We ran HSE06 + transition-state theory with a kT/h prefactor on a regular Si-Si bond near the interface of SiO2 on relaxed Si0.25Ge0.75(001) (0.7 Å into the Si0.25Ge0.75 from interface 2, total charge 0, reaction: Si-Si + H2 → Si-H + H-Si) (remark: one path at one site in one model; a route with other bond changes is lower; not checked against measurements) and found that its log10 of the zero-point-corrected forward rate per second (at 125 °C) is -7.5, its log10 of the zero-point-corrected forward rate per second (at 400 °C) is 1.1, its log10 of the zero-point-corrected reverse rate per second (at 125 °C) is -11.8 and its log10 of the zero-point-corrected reverse rate per second (at 400 °C) is -1.5.

When Si_2O≡Si dangling bond near the Si(001)/Al2O3 interface (0.6 Å into the Si from interface 1, the upper (001) face of Si against Al2O3, total charge 0, reaction: Si-H → H in one of that atom's back bonds) is calculated with HSE06 + transition-state theory with a kT/h prefactor (remark: one path at one site in one model; this method missed its lab check), the log10 of the zero-point-corrected forward rate per second (at 125 °C) is -12.5 and the log10 of the zero-point-corrected forward rate per second (at 400 °C) is -1.9.